1. AgSbS$_{2}$ (silver antimony sulfide) in P2/c, no. 13: r²SCAN hole mass (at 22° from the normal to the bc plane) 0.38 m_e, hole mass (at 3° from [10−1]) 0.48 m_e, hole mass (along b) 2.2 m_e
2. K3TlBr4 in I4/mmm: r2SCAN+rVV10 hole mass (in the ab plane) 0.37 m_e
3. Na$_{3}$Y(PO$_{4}$)$_{2}$ in C2/m, no. 12: r²SCAN hole mass (along b) 2.2 m_e, hole mass (along c) 4.1 m_e
4. TlPbDyBr$_{6}$ in P-31c, no. 163: r2SCAN+rVV10 hole mass (in the ab plane) 0.95 m_e, hole mass (along c) 1.6 m_e